1. Sc2Zn3Sn [Fmmm]: r2SCAN tin 5p occupation number per atom 3.7, mean energy of the filled tin 5p states measured from the Fermi level -3.08 eV
2. Ba2RhGa7 [P-4m2]: r2SCAN barium 5p occupation number per atom 5.9, mean energy of the filled barium 5p states measured from the Fermi level -13.53 eV, rhodium 4d occupation number per atom 8.6, mean energy of the filled rhodium 4d states measured from the Fermi level -1.98 eV, gallium 4s occupation number per atom 1.1, mean energy of the filled gallium 4s states measured from the Fermi level -6.45 eV
3. BaCl$_2$F$_8$ [I$\bar{4}$, tetragonal]: r2SCAN barium 5p occupation number per atom 6.0, centroid of the occupied Ba 5p PDOS (E$_{VBM}$ = 0) -9.69 eV, chlorine 3p occupation number per atom 3.4, centroid of the occupied Cl 3p PDOS (E$_{VBM}$ = 0) -4.46 eV, fluorine 2p occupation number per atom 5.4, centroid of the occupied F 2p PDOS (E$_{VBM}$ = 0) -2.74 eV
4. Sc$_2$Hf$_4$In$_3$N$_3$ [C2/c, monoclinic]: r2SCAN scandium 3d occupation number per atom 1.8, mean energy of the filled scandium 3d states measured from the Fermi level -2.53 eV, hafnium 5d occupation number per atom 2.7, mean energy of the filled hafnium 5d states measured from the Fermi level -3.02 eV, indium 5s occupation number per atom 1.1, mean energy of the filled indium 5s states measured from the Fermi level -5.78 eV